Simulation summary

r2SCAN gives the (11-21) surface plane of UCoAl in P-62m (remark: on the UCo side of (11−21), O next to U, H to Co and U, at a higher saddle than the lowest, with the bond at 1.27 Å) a r²SCAN transition state energy for dissociative chemisorption of H2O of -0.439 eV.
the study of doping limits (r2SCAN+rVV10, against HSE06's band edges) gives Rb2TeCl4 in I4/mmm an n-type pinning energy below the CBM of 1.45 eV and a lowest Fermi level attainable by p-type doping, referenced to the VBM of 0.16 eV.
In experiments on WGe2 (I4/mmm), the density is 12.1 g/cm³ (MoSi2 type, X-ray density, Ge-rich limit of homogeneity range, X-ray powder diffraction). r2SCAN gives tungsten digermanide (WGe2) in I4/mmm a calculated density of 12.10 g/cm³, a formation energy ΔEcp relative to the most competing phases of 127 meV/atom, a cohesive energy of 5.12 eV/atom and a density of states at the Fermi level of 0.19 per eV per atom.
r2SCAN gives Fe3GaAl2 in P4/mmm a shear modulus G of 79 GPa and an E of 201 GPa.